Simulation summary

When an In atom (bonded to 6 O; 3.59 Å from the defect) at an O vacancy holding one H (charge +1; as H on metal; the missing O was bonded to 2 In and 1 Zn; nearest metals In at 2.1 Å, In at 2.1 Å, Zn at 2.7 Å, Zn at 3.6 Å and Zn at 3.6 Å) in InGaZnO4 in a low-density amorphous state at 5.53 g/cm³ is calculated with HSE06 on r²SCAN geometries (remark: such values missed their lab check, which had only other elements; a learned potential made the glass), the quadrupole coupling C_Q of ¹¹⁵In is -170 MHz.

We ran DD-PBE0 on HSE06 geometries on Si-site As next to a missing Si atom in 4H-SiC in P63mc, No. 186 (4H polytype, charge -1, spin 1, on the quasi-cubic site of Si and the quasi-cubic site of Si, about C1 symmetry, nucleus: As with 4 C at 1.82 to 1.95 Å, part of the defect, 4.88 Å from the atom with the most spin) (remark: the isotropic part lacks core polarization) and found that its isotropic ⁷⁵As hyperfine coupling a is -0.63 MHz and its axial ⁷⁵As hyperfine coupling b (A∥ = a + 2b) is 0.31 MHz.

When the B–Br pair (neutral atoms, isolated) (lowest-lying state found, central collision (b = 0), energy in the centre-of-mass frame) is calculated with scalar-relativistic PBE0 (remark: not checked against measurements), the distance of closest approach (at 1000 eV) is 0.3587 Å and the distance of closest approach (at 3000 eV) is 0.2143 Å.

When the band of the B-F stretch of F bonded to B and Ru (one mode per cell) at the reacting site before the step F* + BF2* → BF3 (earlier: BF3 dissociates at its bond to F) on bare (0001)-oriented Ru (A_cell = 1.0 nm²) is calculated with r²SCAN+rVV10 (remark: such values missed their lab check in r2SCAN+rVV10), the harmonic wavenumber is 980 cm-1.

We ran CCSD(T)//ωB97X-D3(BJ) on the gas-phase dissociative electron attachment e⁻ + TaHF4 → TaHF3 + F⁻ (remark: not checked against measurements) and found that its thermochemical threshold energy at 0 K is 2.74 eV.

We ran r²SCAN+rVV10 on B2H6 adsorbed on bare monoclinic ZrO2(-111) (coverage 0.75 per nm², reacted: 1 of its B on 1 O, 3 of its H on 1 Zr, 1 of its B on 1 Zr, rearranged, and in the adsorbate 1 B-H bond opened) (remark: not checked against measurements; other products may be lower) and found that its reactive adsorption energy from the gas (negative if exothermic) is -1.77 eV.

We ran ωB97M-V//ωB97X-D3(BJ) on gaseous W(CO)5(NCMe)⁻ (in loosely held pieces, anion of: (acetonitrile)pentacarbonyltungsten) and found that its ground-state spin multiplicity is 2.

We ran DFT-r2SCAN on an O atom (bonded to 3 In and 1 Ga at 1.97 to 2.26 Å) in amorphous In-Ga-Zn-O (In:Ga:Zn = 10:1:1) (defect-free, melt-quenched sample 3) (remark: such values missed their lab check; a learned potential made the glass) and found that its quadrupole coupling C_Q of ¹⁷O is 1.58 MHz and its field-gradient asymmetry η is 0.89.

We ran DFT-PBEsol on Ti-site Mn in C54 TiSi2 (remark: not checked against measurements) and found that its change in formation energy at a hydrostatic volume change of -1.5% is -121 meV, its change in formation energy at a hydrostatic volume change of +1.5% is 117 meV, its change in formation energy at -2% biaxial strain in the (001) plane is -308 meV, its change in formation energy at +2% biaxial strain in the (001) plane is 231 meV, its change in formation energy at -1% strain under uniaxial stress along [100] is -66 meV and its change in formation energy at +1% strain under uniaxial stress along [100] is 58 meV.

We ran r²SCAN+rVV10 with HSE06 band edges on Se-site I in GeAsSe in Pnna, No. 52 (remark: this method missed its lab check on levels) and found that its zero phonon line (hole capture at charge -1) is 1.48 eV, its relaxation energy (hole capture at charge -1) is 0.29 eV, its mean phonon energy (hole capture at charge -1) is 16 meV, its lower bound on the Huang Rhys factor (hole capture at charge -1) is 17.3, its classical barrier to nonradiative capture (hole capture at charge -1) is 1.26 eV and its emission width at 300 K (hole capture at charge -1) is 0.29 eV.

We ran DFT-r2SCAN on O-site N in zircon-type HfSiO4 (charge -1, atom: O with 1 Si at 1.64 Å and 2 Hf at 2.06 to 2.30 Å, 2.5 Å from the defect) and found that its Bader charge of O (ground state) is -1.48 e and its change in the Bader charge of O (from the perfect crystal) is 0.00 e.

When the gas-phase dissociative electron attachment e⁻ + 2-C4F8 → CF3CFCCF3 + F⁻ (parent molecule: (E)-octafluoro-2-butene) is calculated with PBE0-D3(BJ)//ωB97X-D3(BJ) (remark: not checked against measurements), the thermochemical threshold energy at 0 K is 1.74 eV.

When gaseous FeCl(CO)4 (name: tetracarbonylchloroiron) is calculated with ωB97M-V//ωB97X-D3(BJ), the Fe 3d share of the orbital emptied by vertical ionization is 65 %, the Cl 3p share of the orbital emptied by vertical ionization is 9 %, the C 2p share of the orbital emptied by vertical ionization is 9 %, the C 2s share of the orbital emptied by vertical ionization is 8 %, the O 2p share of the orbital emptied by vertical ionization is 4 % and the root-mean-square radius of the orbital emptied by vertical ionization is 1.4 Å.

We ran transition-state theory on r²SCAN+rVV10 on the reaction C6H6O3P* + H* → C6H6 + HO3P* at a full inhibitor layer of phenylphosphonic acid (bound by PhPO3H2 + OH* → PC6H6O3* + H2O; 3.6 per nm²) on amorphous Al2O3 with 7.2 OH per 100 Å² of surface (slab cell with a surface area of 1.11 nm²) (remark: this method missed its lab check on layers' densities and losses; one patch of a glass that a learned potential made; the slab has a lower form) and found that its Arrhenius activation energy of desorption of the gaseous product (250 °C) is 0.43 eV, its log10 of the prefactor of desorption of the gaseous product in s⁻¹ (250 °C) is 15.0 and its log10 of the rate constant of desorption of the gaseous product in s⁻¹ (250 °C) is 10.9.

When Zn–O bond scission in Zn(OH)(H2O)2–OSn(OH)3 by the OH⁻ ion in water (cluster model of In-, Ga-, Zn- or Sn-based oxides like IGZO or ITO) (explicit solvation by 3 extra waters, 1 molar etchant, hydrolytic mechanism) is calculated with LC-ωPBE-D3(BJ)/SMD//B3LYP-D4 (remark: this method missed its lab check; includes the metal's uptake of water; the metal may hold too few waters; forms with a further bridge, which can be much lower, were left out), the Gibbs energy of the reactant complex relative to the separated reactants (25 °C) is -120.3 kJ/mol, the Gibbs energy of the transition state relative to the separated reactants (Zn-O breaks, 25 °C) is -56.8 kJ/mol and the Gibbs energy of the product complex relative to the separated reactants (25 °C) is -72.4 kJ/mol.

We ran scalar-relativistic PBE0 on the S–Cd pair (neutral atoms, isolated) (ΔE = E_pair − ΣE_atom, lowest electronic state identified) (remark: not checked against measurements) and found that its interaction energy (0.6 Å apart) is 818.8 eV, its interaction energy (0.7 Å apart) is 498.2 eV, its interaction energy (0.8 Å apart) is 296.9 eV, its interaction energy (0.9 Å apart) is 179.3 eV, its interaction energy (1 Å apart) is 111.5 eV and its interaction energy (1.1 Å apart) is 71.20 eV.